| Crystal | Space group | Case | Theory | Remark | Result | measured |
|---|---|---|---|---|---|---|
| tetragonal SrCr₂C₂ | I4/mmm | (001) biaxial strain, ε = -1% | r2SCAN+SOC | - | total magnetic moment per atom 0.76 μB/atom | - |
| α-CO | - | at a pressure of 0.5 GPa | RS-DDH | - | calculated energy gap 11.65 eV | - |
| orthorhombic InAl₂P₂As | Imm2 | - | DFT-LDA | - | mean atomic volume 22.1 Å3/atom | - |
| hexagonal LaInO₃ | P6₃/mmc | -3% strain along the [112̄0] axis, no transverse cell relaxation | vdW-DF3-opt1 | - | strain energy Es 9.814 meV/atom; tension-positive uniaxial stress -6.614 GPa | - |
| tetragonal ZrZn₂Sb | I4̄m2 | - | DFT-LDA | - | electronic density of states near the Fermi level (within about 0.2 eV) 0.390 states/eV per atom; ⟨vF⟩ 4.994 10⁵ m/s | - |
| orthorhombic Rb₂NbSeBr₃Cl₂ | Fmm2 | - | DFT-LDA | - | calculated energy gap 0.95 eV | - |
| HfMnRuRh | F-43m | - | OFR2 | - | mean atomic volume 15.1 Å3/atom | - |
| SrAg2PbS4 | I-42m | - | DFT (r2SCAN) | - | ΔHf -0.75 eV per atom | - |
| Cu2ZnAl2Se5 | Cm | - | AM05 | doubtful: it includes the strain energy of another functional's geometry | ΔHf -0.53 eV per atom | - |
| tetragonal BaIrGe | P4/nmm | (001) biaxial strain, ε = -1.5% | DFT (PBEsol) | - | electronic density of states near the Fermi level (within about 0.2 eV) 0.758 states/eV per atom; strain energy Es 4.741 meV/atom; average in-plane stress (tensile positive) -1.794 GPa | - |
| 2H-SiC | P6₃mc | +2.4% strain along the [11̄00] axis, no transverse cell relaxation | G0W0+BSE | - | RI at 589 nm (incl. excitons) 2.737 | unstrained SiC (2H, P63mc): refractive index 2.6686 (at 500 nm) |
| hexagonal Ti₂RhPtGa₂ | P6̄m2 | - | hybrid DFT (HSE06) | without LO-TO splitting | highest Γ-point phonon frequency 307 cm⁻¹ | - |
| NaHgPS4 | I-4 | - | DFT (r2SCAN) | - | ΔHf -0.57 eV per atom | - |
| tetragonal NaCuInGaTe₄ | I4̄ | - | hybrid DFT (HSE06) | - | ΔHf -0.54 eV per atom | - |
| rhombohedral SiAsH | R3m | - | HSE06+D3(BJ) | - | calculated smallest direct gap 3.544 eV | - |
| tetragonal MnAl | P4/mmm | at a pressure of 15 GPa | HISS | doubtful: the cells may differ in a second way, such as a distortion that only some of them made, so their differences needn't come from the stated change | electronic density of states near the Fermi level (within about 0.2 eV) 0.258 states/eV per atom | - |
| LiRuF6 | P312 | +1% biaxial strain in the (11-20) plane | PBEsol+DMFT | - | highest long-lived on-site d-electron moment in the paramagnetic (PM) phase 2.599 μ_B; largest instantaneous d-shell magnetic moment 2.830 μ_B | - |
| Ge2Sn7C | R3m | - | DFT (r2SCAN) | - | lowest zone-centre optic mode frequency (negative when imaginary) 29.57 cm⁻¹ | - |
| trigonal RbZnScBr₆ | P312 | - | DFT (PBEsol) | doubtful | mh* (harmonic average over directions) 1.729 mₑ | - |
| cubic Cs₃SeO₄H | P4̄3m | - | mBJ | - | mh* (harmonic average over directions) 1.058 mₑ | - |
| rhombohedral Mo₂InC | R3m | - | PET-MAD-S 1.6 (machine-learned potential) | - | elastic stiffness constant C44 83.74 GPa; Poisson's ratio (Hill) 0.292; polycrystalline longitudinal sound velocity 5.601 km s⁻¹; speed of sound (shear waves, polycrystal) 3.036 km s⁻¹; θD from elastic constants 411.5 K | - |
| monoclinic ordered ZnS₀.₂₅Se₀.₇₅ | Cm | (001) biaxial strain, ε = -1.5% | DFT (r2SCAN) | - | strain energy Es 3.291 meV/atom; average in-plane stress (tensile positive) -1.624 GPa | - |
| tetragonal Pb₂CaSbBr₂Cl | P4/mmm | - | DFT (r2SCAN) | without LO-TO splitting | highest Γ-point phonon frequency 196 cm⁻¹ | - |
| trigonal Zr₂Pt₂Se₇Te | P3m1 | +1.5% strain along the [11̄00] axis, no transverse cell relaxation | r2SCAN+D3(BJ) | - | lowest zone-centre optic mode frequency (negative when imaginary) 17.87 cm⁻¹ | - |